Calculated properties

When the reaction AlH2(EtCp)* → AlH(EtCp)* + H* on Al/Ni-terminated NiAl(110) is calculated with harmonic transition-state theory on rev-vdW-DF2 (remark: this method missed its lab check on barriers; no saddle, as the path falls straight to the products), the log10 of the forward rate coefficient in s⁻¹ at 200 °C is 10.8, the log10 of the forward rate coefficient in s⁻¹ at 300 °C is 11.0, the log10 of the forward rate coefficient in s⁻¹ at 400 °C is 11.1, the log10 of the site-normalized backward rate constant in s⁻¹ at unit coverages, 300 °C is 10.5 and the log10 γ at 300 °C, γ = reaction probability per gas-surface collision is 0.0.
When the formation of Al(N(CH₃)₂)* and one I adatom from Al(N(CH₃)₂)I* on the Al-terminated (110) surface of γ-phase TiAl is calculated with harmonic transition-state theory on optB88-vdW//rev-vdW-DF2 (remark: the same calculation in rev-vdW-DF2 missed its lab check on barriers; the saddle has no imaginary mode on a rigid slab), the log10 of the forward rate coefficient in s⁻¹ at 200 °C is 4.7, the log10 of the forward rate coefficient in s⁻¹ at 300 °C is 6.1, the log10 of the forward rate coefficient in s⁻¹ at 400 °C is 7.0 and the log10 of the site-normalized backward rate constant in s⁻¹ at unit coverages, 300 °C is 12.4.
When CH₃CH(ads) → CH₃C(ads) + H(ads) on CoAl(110) with mixed Al/Co termination is calculated with harmonic transition-state theory on r2SCAN+rVV10//rev-vdW-DF2 (remark: the same calculation in rev-vdW-DF2 missed its lab check on barriers; the slab's lower magnetic state isn't used), the log10 of the forward rate coefficient in s⁻¹ at 200 °C is 13.0, the log10 of the forward rate coefficient in s⁻¹ at 300 °C is 13.0, the log10 of the forward rate coefficient in s⁻¹ at 400 °C is 12.9 and the log10 of the site-normalized backward rate constant in s⁻¹ at unit coverages, 300 °C is 5.3.
We ran harmonic transition-state theory on rev-vdW-DF2 on cyclo[C(CH(CH₃)₂)CH₂CH₂CH(CH₃)CH₂CH₂](ads) → cyclo[C(CH(CH₃)₂)CH₂CH₂CH(CH₃)CH₂CH](ads) + H(ads) on Ru(0001) (remark: this method missed its lab check on barriers) and found that its log10 of the forward rate coefficient in s⁻¹ at 200 °C is 7.9, its log10 of the forward rate coefficient in s⁻¹ at 300 °C is 8.9, its log10 of the forward rate coefficient in s⁻¹ at 400 °C is 9.5 and its log10 of the site-normalized backward rate constant in s⁻¹ at unit coverages, 300 °C is 0.4.
We ran harmonic transition-state theory on optB88-vdW//rev-vdW-DF2 on Al(CH₂CHCH₂)(N(CH₃)₂)(ads) → Al(CH₂CHCH₂)(ads) + N(CH₃)₂(ads) on RhAl(110) (Al/Rh-terminated) (remark: the same calculation in rev-vdW-DF2 missed its lab check on barriers) and found that its log10 of the forward rate coefficient in s⁻¹ at 200 °C is 3.8, its log10 of the forward rate coefficient in s⁻¹ at 300 °C is 5.5, its log10 of the forward rate coefficient in s⁻¹ at 400 °C is 6.7 and its log10 of the site-normalized backward rate constant in s⁻¹ at unit coverages, 300 °C is 10.7.
We ran harmonic transition-state theory on rev-vdW-DF2 on Mo(OH)* → Mo* + OH* on the Si-terminated (110) surface of Mo₃Si (remark: this method missed its lab check on barriers) and found that its log10 of the forward rate coefficient in s⁻¹ at 200 °C is 4.2, its log10 of the forward rate coefficient in s⁻¹ at 300 °C is 5.5, its log10 of the forward rate coefficient in s⁻¹ at 400 °C is 6.4 and its log10 of the site-normalized backward rate constant in s⁻¹ at unit coverages, 300 °C is 10.8.
We ran harmonic transition-state theory on optB88-vdW//rev-vdW-DF2 on the reaction Ta(N(CH3)2)3(NH)* → Ta(HN(CH3)2)(N(CH3)2)2N* on N-terminated ε-TaN(10-11) (remark: the same calculation in rev-vdW-DF2 missed its lab check on barriers) and found that its log10 of the forward rate coefficient in s⁻¹ at 200 °C is -0.5, its log10 of the forward rate coefficient in s⁻¹ at 300 °C is 1.9, its log10 of the forward rate coefficient in s⁻¹ at 400 °C is 3.6 and its base-10 logarithm of the reverse reaction rate constant in s⁻¹ at 300 °C is 4.7.
We ran harmonic transition-state theory on r2SCAN+rVV10//rev-vdW-DF2 on the transformation of surface-bound Ti(NH₃)Br₃ into surface-bound Ti(HBr)(NH₂)Br₂ on the nitrogen/titanium-terminated (100) face of TiN (remark: the same calculation in rev-vdW-DF2 missed its lab check on barriers; further bonds break past the saddle) and found that its log10 of the forward rate coefficient in s⁻¹ at 200 °C is -5.9, its log10 of the forward rate coefficient in s⁻¹ at 300 °C is -2.6, its log10 of the forward rate coefficient in s⁻¹ at 400 °C is -0.2 and its base-10 logarithm of the reverse reaction rate constant in s⁻¹ at 300 °C is 7.6.
We ran harmonic transition-state theory on rev-vdW-DF2 on SiH₂F₂* → SiHF₂* + H* on the Si-terminated tetragonal WSi₂(112) surface (remark: this method missed its lab check on barriers) and found that its log10 of the forward rate coefficient in s⁻¹ at 200 °C is 7.4, its log10 of the forward rate coefficient in s⁻¹ at 300 °C is 8.0, its log10 of the forward rate coefficient in s⁻¹ at 400 °C is 8.5, its log10 of the site-normalized backward rate constant in s⁻¹ at unit coverages, 300 °C is -0.7 and its log10 γ at 300 °C, γ = reaction probability per gas-surface collision is -5.1.
When the reaction cyclo[C(CH2CH3)CHCH(O)CHCHCH]* + O* → cyclo[C(CHCH3)CHCH(O)CHCHCH]* + OH* on Mo(111) is calculated with harmonic transition-state theory on rev-vdW-DF2 (remark: this method missed its lab check on barriers), the log₁₀(k1/s⁻¹), forward step, per site with θ = 1 for each adsorbed reactant, T = 200 °C is 6.1, the log₁₀(k1/s⁻¹), forward step, per site with θ = 1 for each adsorbed reactant, T = 300 °C is 7.3, the log₁₀(k1/s⁻¹), forward step, per site with θ = 1 for each adsorbed reactant, T = 400 °C is 8.1 and the log10 of the site-normalized backward rate constant in s⁻¹ at unit coverages, 300 °C is 9.2.
We ran harmonic transition-state theory on r2SCAN+rVV10//rev-vdW-DF2 on dissociation of adsorbed AlH₃Cl into AlH₃* and Cl* on Al-terminated Al₃Ti(110) (remark: the same calculation in rev-vdW-DF2 missed its lab check on barriers) and found that its log10 of the forward rate coefficient in s⁻¹ at 200 °C is 8.2, its log10 of the forward rate coefficient in s⁻¹ at 300 °C is 9.0, its log10 of the forward rate coefficient in s⁻¹ at 400 °C is 9.6 and its log10 of the site-normalized backward rate constant in s⁻¹ at unit coverages, 300 °C is 10.7.
We ran harmonic transition-state theory on rev-vdW-DF2 on the reaction Rh(CH3C(O)CHC(CH2)O)(cod)* → Rh(cod)* + CH3C(O)CHC(CH2)O* on Rh(111) (cod: 1,5-cyclooctadiene) (remark: this method missed its lab check on barriers) and found that its log10 of the forward rate coefficient in s⁻¹ at 200 °C is 10.9, its log10 of the forward rate coefficient in s⁻¹ at 300 °C is 11.5, its log10 of the forward rate coefficient in s⁻¹ at 400 °C is 12.0 and its log10 of the site-normalized backward rate constant in s⁻¹ at unit coverages, 300 °C is 9.8.
When the MoCl* + H* → Mo* + HCl* step on the Si-terminated (112) facet of tetragonal MoSi₂ is calculated with harmonic transition-state theory on RPBE//rev-vdW-DF2 (remark: no saddle was found on the path), the log₁₀(k1/s⁻¹), forward step, per site with θ = 1 for each adsorbed reactant, T = 200 °C is -11.0, the log₁₀(k1/s⁻¹), forward step, per site with θ = 1 for each adsorbed reactant, T = 300 °C is -6.5, the log₁₀(k1/s⁻¹), forward step, per site with θ = 1 for each adsorbed reactant, T = 400 °C is -3.3 and the log10 of the site-normalized backward rate constant in s⁻¹ at unit coverages, 300 °C is 13.1.
When the reaction SiH2OC(CH3)(CHC(CH3)(O))* → SiHOC(CH3)(CHC(CH3)(O))* + H* on Ni(111) is calculated with harmonic transition-state theory on optB88-vdW//rev-vdW-DF2 (remark: the same calculation in rev-vdW-DF2 missed its lab check on barriers), the log10 of the forward rate coefficient in s⁻¹ at 200 °C is 13.0, the log10 of the forward rate coefficient in s⁻¹ at 300 °C is 13.1, the log10 of the forward rate coefficient in s⁻¹ at 400 °C is 13.1 and the log10 of the site-normalized backward rate constant in s⁻¹ at unit coverages, 300 °C is 9.6.
When the reaction CH2N* → HCN* + H* on Si-terminated ZrSi2(021) (axes c < a < b) is calculated with harmonic transition-state theory on rev-vdW-DF2 (remark: this method missed its lab check on barriers), the log10 of the forward rate coefficient in s⁻¹ at 200 °C is 1.8, the log10 of the forward rate coefficient in s⁻¹ at 300 °C is 3.8, the log10 of the forward rate coefficient in s⁻¹ at 400 °C is 5.1 and the log10 of the site-normalized backward rate constant in s⁻¹ at unit coverages, 300 °C is 4.8.
We ran harmonic transition-state theory on rev-vdW-DF2 on loss of one H atom from adsorbed CH₃ to the surface, forming CH₂* and H*, on Al-terminated CuAl₂(001) (θ phase) (remark: this method missed its lab check on barriers) and found that its log10 of the forward rate coefficient in s⁻¹ at 200 °C is -2.2, its log10 of the forward rate coefficient in s⁻¹ at 300 °C is 0.3, its log10 of the forward rate coefficient in s⁻¹ at 400 °C is 2.0 and its log10 of the site-normalized backward rate constant in s⁻¹ at unit coverages, 300 °C is 0.2.
When H loss from adsorbed CH₄ to give CH₃* and H* on β-Mo₂N(001) with Mo/N termination is calculated with harmonic transition-state theory on rev-vdW-DF2 (remark: this method missed its lab check on barriers), the log10 of the forward rate coefficient in s⁻¹ at 200 °C is 4.6, the log10 of the forward rate coefficient in s⁻¹ at 300 °C is 5.7, the log10 of the forward rate coefficient in s⁻¹ at 400 °C is 6.6, the log10 of the site-normalized backward rate constant in s⁻¹ at unit coverages, 300 °C is 5.5 and the log10 γ at 300 °C, γ = reaction probability per gas-surface collision is -6.0.
When the reaction CCCC* → CCC* + C* on Ni/Si-terminated NiSi(111) is calculated with harmonic transition-state theory on optB88-vdW//rev-vdW-DF2 (remark: the same calculation in rev-vdW-DF2 missed its lab check on barriers; the saddle has no imaginary mode on a rigid slab; the surface itself rearranges; the barrier may be too low, as DFT didn't follow the whole path; the barrier may be far too high, as the path may not begin at the reactant's lowest pose), the log10 of the forward rate coefficient in s⁻¹ at 200 °C is -4.1, the log10 of the forward rate coefficient in s⁻¹ at 300 °C is -1.1 and the log10 of the forward rate coefficient in s⁻¹ at 400 °C is 1.0.
We ran harmonic transition-state theory on RPBE//rev-vdW-DF2 on the IrF₆ + Zn → IrF₅ + ZnF reaction with all species adsorbed on Ir(111) and found that its log₁₀(k1/s⁻¹), forward step, per site with θ = 1 for each adsorbed reactant, T = 200 °C is 8.7, its log₁₀(k1/s⁻¹), forward step, per site with θ = 1 for each adsorbed reactant, T = 300 °C is 9.3, its log₁₀(k1/s⁻¹), forward step, per site with θ = 1 for each adsorbed reactant, T = 400 °C is 9.7 and its log10 of the site-normalized backward rate constant in s⁻¹ at unit coverages, 300 °C is -3.2.
We ran harmonic transition-state theory on optB88-vdW//rev-vdW-DF2 on the decomposition of surface-bound AlH(CH₃) to surface-bound AlH and CH₃ on aluminum-terminated RuAl(100) (remark: the same calculation in rev-vdW-DF2 missed its lab check on barriers) and found that its log10 of the forward rate coefficient in s⁻¹ at 200 °C is 8.8, its log10 of the forward rate coefficient in s⁻¹ at 300 °C is 9.5, its log10 of the forward rate coefficient in s⁻¹ at 400 °C is 10.0 and its log10 of the site-normalized backward rate constant in s⁻¹ at unit coverages, 300 °C is 9.8.
When cyclo[C(CH₂CH₃)(SiH₃)CHCHCHCH]* dissociation to (EtCp)* and SiH₃* over Ru/Si-terminated RuSi(110) in the CsCl structure is calculated with harmonic transition-state theory on RPBE//rev-vdW-DF2 (remark: it probably has a faster way to split), the log10 of the forward rate coefficient in s⁻¹ at 200 °C is 5.6, the log10 of the forward rate coefficient in s⁻¹ at 300 °C is 7.2, the log10 of the forward rate coefficient in s⁻¹ at 400 °C is 8.3, the log10 of the site-normalized backward rate constant in s⁻¹ at unit coverages, 300 °C is 6.6 and the log10 γ at 300 °C, γ = reaction probability per gas-surface collision is -7.5.
We ran harmonic transition-state theory on rev-vdW-DF2 on scission of CH₂NHC* into CH₂NC* and H* on the (100) face of the δ phase of Ni₂Si terminated by Ni (axes b < a < c) (remark: this method missed its lab check on barriers) and found that its log10 of the forward rate coefficient in s⁻¹ at 200 °C is 5.8, its log10 of the forward rate coefficient in s⁻¹ at 300 °C is 7.2, its log10 of the forward rate coefficient in s⁻¹ at 400 °C is 8.2 and its log10 of the site-normalized backward rate constant in s⁻¹ at unit coverages, 300 °C is 2.3.
When H₂O* + Cl* → HCl* + OH* on Al-terminated Al₃Ta(110) is calculated with harmonic transition-state theory on RPBE//rev-vdW-DF2 (remark: a lower minimum lies just before the saddle), the log₁₀(k1/s⁻¹), forward step, per site with θ = 1 for each adsorbed reactant, T = 200 °C is 7.2, the log₁₀(k1/s⁻¹), forward step, per site with θ = 1 for each adsorbed reactant, T = 300 °C is 8.0 and the log₁₀(k1/s⁻¹), forward step, per site with θ = 1 for each adsorbed reactant, T = 400 °C is 8.5.
We ran harmonic transition-state theory on rev-vdW-DF2 on the reaction EtCpH* → (EtCp)* + H* on Co/Si-terminated CoSi2(110) (EtCpH: 1-ethylcyclopentadiene) (remark: this method missed its lab check on barriers) and found that its log10 of the forward rate coefficient in s⁻¹ at 200 °C is 6.3, its log10 of the forward rate coefficient in s⁻¹ at 300 °C is 7.6, its log10 of the forward rate coefficient in s⁻¹ at 400 °C is 8.5, its log10 of the site-normalized backward rate constant in s⁻¹ at unit coverages, 300 °C is 7.3 and its log10 γ at 300 °C, γ = reaction probability per gas-surface collision is 0.0.